Calculated properties

crystal  case  functional  remark  stable charge with the Fermi level at the VBM of Si [e]  stable charge with the Fermi level at the CBM of Si [e]
Si vacancy near the SiO2/Si(111) interface  0.7 Å into the Si from interface 2, at a site bonded to 1 O + 3 Si  TASK  one site in one model; shallow levels aren't counted  0.00  -1